Calculated properties

We ran DFT-PBEsol on body-centered cubic Al and found that its lattice constant a is 3.214 Å, its density is 2.700 g/cm³ and its mean distance to the nearest neighbour is 2.783 Å. As measured, Al (phase not stated) has a density of 2.7 g/cm³ (4.2 K, 99.7% purity).